{"compound": "PdAg2Au2", "space_group": "Pmmn", "system": "2 + 2 superlattice", "method": "optB86b-vdW", "remark": "doubtful", "density of states within about 0.4 eV of the Fermi level [states/eV per atom]": 0.309}